Calculated properties

1. tetragonal TlHCl (I4/mmm, no. 139): HSE06+BSE Eb^exc of the direct-exciton ground state 0.807 eV, energy of the first bright exciton 3.564 eV, n at 589 nm including e–h interaction 2.115
2. tetragonal Rb₂TeO₂F₄ (I4/m, no. 87), uniaxially strained by -2.4% along [001]: HSE06+BSE Eb^exc of the direct-exciton ground state 3.163 eV, energy of the first bright exciton 2.755 eV
3. cubic double perovskite Sr₂AlTaO₆: HSE06+BSE Eb^exc of the direct-exciton ground state 0.748 eV, n at 589 nm including e–h interaction 2.136
4. tetragonal Rb₂NaTiOF₅ (I4mm, no. 107): HSE06+BSE Eb^exc of the direct-exciton ground state 3.848 eV, energy of the first bright exciton 4.798 eV
5. orthorhombic ScNbO₄ (Cmc2₁, no. 36), (001) biaxial strain, ε = +0.8%: HSE06+BSE Eb^exc of the direct-exciton ground state 0.546 eV, n at 589 nm including e–h interaction 2.291
6. MgCN2 (R-3m): G0W0+BSE Eb^exc of the direct-exciton ground state 1.992 eV, n at 589 nm including e–h interaction 1.807
7. rhombohedral KClF₆ (R-3, no. 148), uniaxially strained by +0.75% along [11-20]: HSE06+BSE Eb^exc of the direct-exciton ground state 2.800 eV, energy of the first bright exciton 2.539 eV
8. orthorhombic LiO₂Cl (Cmcm, no. 63), at 3 GPa: G0W0+BSE Eb^exc of the direct-exciton ground state 2.865 eV, n at 589 nm including e–h interaction 1.662
9. trigonal RbLiSnCl₆ (P312, no. 149), (0001) biaxial strain, ε = -0.8%: HSE06+BSE Eb^exc of the direct-exciton ground state 1.972 eV, energy of the first bright exciton 2.991 eV
10. NaHf2N3 (P-3m1): HSE06+BSE Eb^exc of the direct-exciton ground state 0.277 eV, energy of the first bright exciton 3.452 eV, n at 589 nm including e–h interaction 2.856
11. Y2O2Te (I4/mmm): HSE06+BSE Eb^exc of the direct-exciton ground state 0.416 eV, energy of the first bright exciton 2.690 eV, n at 589 nm including e–h interaction 2.988
12. monoclinic AlBN₂ (Cm, no. 8), at 4.5 GPa: HSE06+BSE Eb^exc of the direct-exciton ground state 0.396 eV, energy of the first bright exciton 4.452 eV, n at 589 nm including e–h interaction 2.323
13. monoclinic Sb₂Te₂O₇ (C2/m, no. 12): HSE06+BSE Eb^exc of the direct-exciton ground state 0.626 eV, n at 589 nm including e–h interaction 2.300
14. orthorhombic ordered Zr₀.₅Ti₀.₅SiO₄ (Immm, no. 71): G0W0+BSE Eb^exc of the direct-exciton ground state 0.467 eV
15. trigonal AgSnGaF₆ (P3, no. 143), (0001) biaxial strain, ε = +3%: HSE06+BSE Eb^exc of the direct-exciton ground state 2.485 eV, energy of the first bright exciton 4.362 eV, n at 589 nm including e–h interaction 1.849
16. rhombohedral MgCdZnWO₆ (R3, no. 146): HSE06+BSE Eb^exc of the direct-exciton ground state 0.986 eV, energy of the first bright exciton 3.488 eV, n at 589 nm including e–h interaction 2.270